{"formula": "lithium", "sg": "Im-3m", "case": "under biaxial strain of -1.5% in the (001) plane", "xc": "GGA-PBEsol", "resistivity from phonons at 300 K (in the basal plane) [μΩ cm]": 11.34, "resistivity from phonons at 300 K (along c) [μΩ cm]": 10.72, "electron-phonon coupling constant λ": 0.465, "electrons' mean free path at 300 K [nm]": 11.32, "measured": "unstrained Li (Im-3m): resistivity = 8.55 μΩ cm (DC); unstrained Li (bcc, Im-3m): resistivity = 8.6 μΩ cm; unstrained Li (phase not stated): electron–phonon coupling constant = 0.41 (empirical, from tunnelling, Tc and specific heat)"}